A Si atom occupying an Al lattice site (SiAl) (10-fold site) in NiAl5 intermetallic (I4/mcm, tetragonal) (1 in every 40 substituted) was studied in HSE06 hybrid DFT, where its substitution energy equals 0.54 eV.
Within HSE06 hybrid DFT, Ga substituting for Si (site 4 of 4) in CoPd3Si4 (Pm) (1 in 16) (remark: doubtful: it includes the strain energy of another functional's geometry) is found to have a substitution energy of -0.05 eV.
An In atom occupying an Al lattice site (InAl) (next to 9 Al and 3 Cu) in Ti4CuAl3 intermetallic (P3m1, trigonal) (1 in every 12 substituted) was studied in GAM, where its substitution energy equals 0.74 eV.
Within MACE-MPA-0 (machine-learned potential), an Al atom occupying a Ga lattice site (AlGa) (next to 2 As and 2 Sb) in Ga4AsSb3 (P-4m2, tetragonal) (1 in every 16 substituted) is found to have a substitution energy of -0.13 eV.
A Sc atom occupying a Ti lattice site (ScTi) in ilmenite-type NiTiO3 (1 in every 8 substituted) was studied in MS1 (remark: not the ground state; doubtful: it includes the strain energy of another functional's geometry), where its substitution energy equals 0.99 eV.
Within OFR2, Sb substituting for Zr in 1T-ZrTe2 (P-3m1) (1 in 9) (remark: doubtful: it includes the strain energy of another functional's geometry) is found to have a substitution energy of 3.10 eV.
A Ba atom occupying a La lattice site (BaLa) in La2Pt3Ga4Al intermetallic (P-4m2, tetragonal) (1 in every 8 substituted) was studied in GGA-PBEsol, where its substitution energy equals 1.14 eV.
A Si atom occupying a C lattice site (SiC) (next to 1 Hf and 5 Ti) in Hf2Ti3C4 (hafnium titanium carbide) (C2/m, monoclinic) (1 in every 12 substituted) was studied in N12 (remark: doubtful: it includes the strain energy of another functional's geometry), where its substitution energy equals 2.15 eV.
Within HSE06 hybrid DFT, a Re atom occupying a Nb lattice site (ReNb) (7-fold site) in Nb5Se4 (niobium selenide) (I4/m, tetragonal) (1 in every 15 substituted) is found to have a substitution energy of 2.48 eV.
Within HSE06 hybrid DFT, a Br atom occupying a Te lattice site (BrTe) in LaYBiTe (lanthanum yttrium bismuth telluride) (R3m, rhombohedral) (1 in every 7 substituted) is found to have a substitution energy of 0.99 eV.
Within r2SCAN+SOC, Sb substituting for As in LaAsO4 (I41/a) (1 in 10) (remark: doubtful: it includes the strain energy of another functional's geometry) is found to have a substitution energy of 0.62 eV.
A W atom occupying a Mo lattice site (WMo) (next to 6 Mo and 2 Ta) in TaMo8 intermetallic (I4/mmm, tetragonal) (1 in every 24 substituted) was studied in HSE06 hybrid DFT (remark: doubtful: it includes the strain energy of another functional's geometry), where its substitution energy equals 0.04 eV.
B substituting for Si in InSiTe3 (P-31m) (1 in 6) was studied in MACE-MPA-0+D3(BJ) (machine-learned potential), where its substitution energy equals 0.86 eV.
Within r2SCAN+D3(BJ), a Sb atom occupying a Bi lattice site (SbBi) in La3Cu3Bi4 intermetallic (I-43d, cubic) (1 in every 16 substituted) is found to have a substitution energy of -0.46 eV.
Ga substituting for Zn (site 2 of 2) in MgBe2Zn2S5 (R3m) (1 in 6) was studied in GGA-PBEsol, where its substitution energy equals 1.82 eV.
Within DFT-LDA, Mo substituting for Mg in MgBi2O6 (P42/mnm) (1 in 4) (remark: doubtful: it includes the strain energy of another functional's geometry) is found to have a substitution energy of -0.53 eV.
Within r2SCAN meta-GGA, an Ag atom occupying a Rh lattice site (AgRh) in Hf3FeRh2 intermetallic (P4/mmm, tetragonal) (1 in every 8 substituted) (remark: doubtful) is found to have a substitution energy of 2.25 eV.
Within GGA-PBEsol, a Cd atom occupying a Ga lattice site (CdGa) (site 2 of 3) in InGa5PAs5 (P2, monoclinic) (1 in every 10 substituted) is found to have a substitution energy of 1.02 eV.
Sb substituting for As (site 3 of 7) in In4GaAl2As7 (Cm) (1 in 21) was studied in optPBE-vdW (remark: doubtful: it includes the strain energy of another functional's geometry), where its substitution energy equals 0.47 eV.
Within optB88-vdW, Bi substituting for S in V2CS2 (R-3m) (1 in 14) (remark: doubtful: it includes the strain energy of another functional's geometry) is found to have a substitution energy of 1.65 eV.
Within HSE06 hybrid DFT, a Pt atom occupying an Au lattice site (PtAu) (site 3 of 4) in Au9CuIn2 intermetallic (P4/mmm, tetragonal) (1 in every 18 substituted) (remark: doubtful) is found to have a substitution energy of -0.60 eV.
An Ag atom occupying a Cu lattice site (AgCu) in Cu2CdSnSe2Te2 (Fmm2, orthorhombic) (1 in every 8 substituted) was studied in GGA-PBEsol, where its substitution energy equals 0.12 eV.
A Ca atom occupying a Ba lattice site (CaBa) (site 2 of 2) in six-layer hexagonal BaRuO3 (1 in every 6 substituted) was studied in r2SCAN meta-GGA, where its substitution energy equals 0.81 eV.
Within r2SCAN meta-GGA, Ga substituting for Si in Sc5SiS4 (I4/m) (1 in 4) is found to have a substitution energy of 0.49 eV.
Within r2SCAN meta-GGA, Li substituting for Ag (site 3 of 3) in AuAg5In2 (Pbam) (1 in 20) is found to have a substitution energy of -0.73 eV.
Within r2SCAN+rVV10, a Co atom occupying a Mg lattice site (CoMg) in ilmenite-type MgGeO3 (R-3, rhombohedral) (1 in every 8 substituted) is found to have a substitution energy of 3.96 eV.
Within r2SCAN meta-GGA, Pd substituting for Cd in Cu2CdSiS4 (Pmn21) (1 in 4) is found to have a substitution energy of 1.75 eV.
Pb substituting for In (11-fold site) in Ni4Ag3In3 (P-3m1) (1 in 9) was studied in SCAN+rVV10 (remark: doubtful: it includes the strain energy of another functional's geometry), where its substitution energy equals 0.40 eV.
A Sn atom occupying a Rh lattice site (SnRh) in CsCl-type RhIn (1 in every 16 substituted) was studied in HSE06 hybrid DFT, where its substitution energy equals 3.66 eV.
Within GGA-PBEsol, Fe substituting for Mo (next to 2 Mo and 6 V) in V3Mo4 (R-3) (1 in 16) (remark: doubtful) is found to have a substitution energy of 0.11 eV.
Within GGA-PBEsol, a N atom occupying an O lattice site (NO) (site 1 of 9) in TiO (titanium oxide) (Pm, monoclinic) (1 in every 18 substituted) is found to have a substitution energy of 1.66 eV.
A Zn atom occupying a Sn lattice site (ZnSn) (next to 3 Cu and 3 Ni) in Ni2AuCuSn4 intermetallic (P-3m1, trigonal) (1 in every 16 substituted) was studied in PET-MAD-S 1.6 (machine-learned potential), where its substitution energy equals 0.69 eV.